Computed values

crystal  symmetry  system  theory  remark  substitution energy [eV]
LaCu6In6  C2/m, No. 12  Ni_Cu (site 1 of 2), 1 in 12  BLYP  doubtful: it includes the strain energy of another functional's geometry  -0.08
MnRuCoGa  F-43m, No. 216  Ge_Ga, 1 in 8  DFT-r2SCAN  doubtful  -0.44
Hf3TiS2Se6  P3m1, No. 156  Sb_Se (site 4 of 6), 1 in 18  r2SCAN+D3(BJ)  -  2.91
AsSe2  C2/m, No. 12  Bi_Se (next to 1 Se), 1 in 24  r2SCAN+D3(BJ)  -  0.51
Ti2TaMoAl8  Pmm2, No. 25  Zn_Al (site 3 of 8), 1 in 16  DFT-PBEsol  -  0.25
V3C  Cmcm  O substituting for C, 1 in 6  DFT-r2SCAN  -  -1.54
chalcopyrite magnesium germanium diphosphide  -  As_Ge, 1 in 8  DFT-PBEsol  -  1.33
YRh3B2  P6/mmm, No. 191  Cl_B, 1 in 12  vdW-DF  doubtful: it includes the strain energy of another functional's geometry  1.31
SnSi5C4Ge2  Pmm2, No. 25  As_C (site 1 of 4), 1 in 16  MACE-MPA-0 (machine-learned potential)  doubtful: it relaxed to a cell whose proportions differ from the given one's by over 8%  0.82
TiNbGaAl  Pmmm  Zr substituting for Ti, 1 in 8  DFT-r2SCAN  -  0.25
Hf4ZnN3  P63/mmc, No. 194  Cd_Zn, 1 in 6  BEEF-vdW  doubtful: it includes the strain energy of another functional's geometry  0.34
Rb2Ag2ZrSe2Te2  C2  Ba substituting for Rb, 1 in 8  DFT-PBEsol  doubtful: it includes the strain energy of another functional's geometry  -0.10
Mg4La5Ag  P4/mmm, No. 123  Li_Ag, 1 in 4  DFT-HSE06  -  0.68
Al4P3As  P-4m2  Si substituting for Al (next to 4 P), 1 in 16  DFT-r2SCAN  -  2.04
GeBi4Te7  P-3m1, No. 164  Ru_Ge, 1 in 4  DFT-HSE06  doubtful: it includes the strain energy of another functional's geometry  0.28
Ca2Rh2As  P-1, No. 2  Bi_As, 1 in 6  WC  doubtful: it includes the strain energy of another functional's geometry  1.18
Ca3Mg2Ga  C2/m, No. 12  Li_Ga, 1 in 6  DFT-HSE06  doubtful: it includes the strain energy of another functional's geometry  0.77
BaNbNiAs2  I-4m2, No. 119  P_As, 1 in 10  optPBE-vdW  doubtful: it includes the strain energy of another functional's geometry  -0.42
BaLaCuS2Se  Cmcm, No. 63  Cl_Se, 1 in 6  PET-OMat-S (machine-learned potential)  -  -0.25
V5S8 (pentavanadium octasulfide)  C2/m, No. 12  Co_V (site 1 of 3), 1 in 10  r2SCAN+rVV10  -  2.15
Rh2NiAl  P4/mmm, No. 123  Si_Al, 1 in 8  DFT-r2SCAN  doubtful: it includes the strain energy of another functional's geometry  0.21
HfZrPtSe6  P3m1, No. 156  Sb_Se (site 6 of 6), 1 in 24  r2SCAN+rVV10  -  0.81
La5SnTe4  I4/m, No. 87  Y_La (next to 1 Sn and 5 Te), 1 in 15  rev-vdW-DF2  doubtful: it includes the strain energy of another functional's geometry  0.42
sphalerite (zinc monosulfide)  -  Mg_Zn, 1 in 16  DFT-HSE06  doubtful: it includes the strain energy of another functional's geometry  -1.13
BeSiSb2  I-42d, No. 122  B_Si, 1 in 8  DFT-r2SCAN  -  1.12
CaSi2  I41/amd  Cd substituting for Ca, 1 in 18  SevenNet-l3i5 (machine-learned potential)  -  2.08
La3Ga3Al  P-1  Sr substituting for La (next to 4 Al and 7 Ga), 1 in 12  DFT-PBEsol  -  0.59
LiHg2AlSe4  I-4, No. 82  Ag_Hg (site 1 of 2), 1 in 10  AM05  doubtful: it includes the strain energy of another functional's geometry  1.06
Ni3Au3Te8  R-3m, No. 166  In_Au (6-fold site), 1 in 6  DFT-PBEsol  -  -0.15
La4Si2Sb  I-42d, No. 122  Ni_Si, 1 in 8  DFT-r2SCAN  -  1.69
monoclinic Pt3Si  -  Ir_Pt (site 2 of 3), 1 in 24  PET-OMat-S (machine-learned potential)  -  0.48
akimotoite (magnesium metasilicate)  -  Ca_Mg, 1 in 8  rev-vdW-DF2  doubtful: it includes the strain energy of another functional's geometry  0.31